Calculated properties

We ran GGA-PBEsol on a Sb-for-S substitution in Al2SSe2 (I41md) (1 in every 6 substituted) and found that its substitution energy E_sub is 2.54 eV. When an As-for-Co substitution in CoV3 (Pm-3n) (1 in every 8 substituted) is calculated with r²SCAN+rVV10, the substitution energy E_sub is -0.96 eV. We ran PET-OMat-S (machine-learned potential) on an In-for-Si substitution (next to 8 Mn and 6 Si) in Mn3Si4 (I4/mmm) (1 in every 20 substituted) and found that its substitution energy E_sub is 2.39 eV. When an Ir-for-Ni substitution in a sheet of NiS2 (1 in every 8 substituted) is calculated with GGA-PBEsol, the substitution energy E_sub is 1.17 eV. When a Ge-for-P substitution (8-fold site) in CsP3Zn4 (P4/mmm) (1 in every 12 substituted) is calculated with AM05, the substitution energy E_sub is 0.98 eV. We ran GGA-PBEsol on a K-for-Ti substitution in CTi2 (I41/amd) (1 in every 16 substituted) and found that its substitution energy E_sub is 6.10 eV. When Al substituting for Ge in K4Au7Ge2 (R-3m) (1 in 4) is calculated with N12 (remark: doubtful: it includes the strain energy of another functional's geometry), the substitution energy E_sub is 0.20 eV. We ran SevenNet-0 (machine-learned potential) on a B-for-Sb substitution (3-fold site) in stibnite S3Sb2 (1 in every 24 substituted) (remark: doubtful: it includes the strain energy of another functional's geometry) and found that its substitution energy E_sub is 0.07 eV. When a Sb-for-Te substitution in Ga2SeTe2 (Cm) (1 in every 14 substituted) is calculated with PET-MAD-S 1.6 (machine-learned potential), the substitution energy E_sub is 1.07 eV. We ran MS-B86bl on a Ca-for-Ti substitution in ordered Zr0.5Ti0.5Te2 (P2/m) (1 in every 4 substituted) (remark: doubtful: it includes the strain energy of another functional's geometry) and found that its substitution energy E_sub is -0.04 eV. When a Re-for-W substitution (6-fold site) in HfW2 (P63/mmc) (1 in every 24 substituted) is calculated with r²SCAN, the substitution energy E_sub is -0.67 eV. When Nb substituting for Mo (site 1 of 2) in TaWMo2Se8 (Cm) (1 in 4) is calculated with HSE06+D3(BJ) (remark: doubtful: the cells may differ in a second way, such as a distortion that only some of them made, so their differences needn't come from the stated change), the substitution energy E_sub is -0.65 eV. We ran r²SCAN+D3(BJ) on Bi substituting for Se (site 3 of 4) in InGa7Se4S4 (Pm) (1 in 8) and found that its substitution energy E_sub is 2.50 eV. We ran r²SCAN+rVV10 on Sc substituting for V in Li3VOF5 (P1) (1 in 4) (remark: doubtful: it includes the strain energy of another functional's geometry) and found that its substitution energy E_sub is -1.05 eV. When a Te-for-As substitution (next to 4 Al) in Al3As2GaN2 (P3m1) (1 in every 8 substituted) is calculated with MS2 (remark: doubtful: it includes the strain energy of another functional's geometry), the substitution energy E_sub is 0.94 eV. When a Sb-for-Ir substitution in Ca4IrO6 (R-3c) (1 in every 4 substituted) is calculated with r²SCAN (remark: doubtful), the substitution energy E_sub is -2.30 eV. We ran MACE-MPA-0 (machine-learned potential) on a Se-for-Si substitution in orthorhombic S2Si (Ibam) (1 in every 12 substituted) (remark: doubtful: it includes the strain energy of another functional's geometry) and found that its substitution energy E_sub is 3.53 eV. When a Mo-for-Zn substitution in zinc-blende SZn (F-43m) (1 in every 16 substituted) is calculated with r²SCAN+rVV10, the substitution energy E_sub is 3.64 eV. We ran SevenNet-l3i5 (machine-learned potential) on C substituting for N in CaRhN (P4/mmm) (1 in 8) and found that its substitution energy E_sub is 1.45 eV. When a S-for-C substitution in CMoV (Pca21) (1 in every 8 substituted) is calculated with HSE (remark: doubtful: it includes the strain energy of another functional's geometry), the substitution energy E_sub is 1.47 eV. We ran r²SCAN on a Pb-for-Ru substitution in B2 RuTi (Pm-3m) (1 in every 16 substituted) and found that its substitution energy E_sub is 3.41 eV. When a Pt-for-Ta substitution in LaO4Ta (Cmc21) (1 in every 4 substituted) is calculated with GGA-PBEsol, the substitution energy E_sub is 9.43 eV. When Co substituting for Cu in YCuBC (P4/nmm) (1 in 8) is calculated with optB88-vdW (remark: doubtful: it includes the strain energy of another functional's geometry), the substitution energy E_sub is -0.45 eV. We ran r²SCAN on Er substituting for Hf (site 2 of 2) in TiHf2NbO8 (Pmm2) (1 in 4) (remark: doubtful: it includes the strain energy of another functional's geometry) and found that its substitution energy E_sub is -0.63 eV.